{"compound": "orthorhombic Ag2 Pd1", "space_group": "Immm, no. 71", "method": "EAM (force field)", "average volume per atom [A^3/atom]": 16.1}
{"compound": "rhombohedral As3 Ga7 N4", "space_group": "R3m, no. 160", "method": "r²SCAN", "near-Fermi-level density of states (DOS, window half-width ≈ 0.4 eV) [states/eV per atom]": 0.112}
{"compound": "RbBr2Cl", "space_group": "P4/mmm", "method": "GGA-PBEsol", "formation energy from the elements [eV atom⁻¹]": -1.10}
{"compound": "S1 Se1 Zr1", "system": "isolated sheet", "method": "GGA-PBE", "remark": "doubtful", "EA [eV]": 5.09}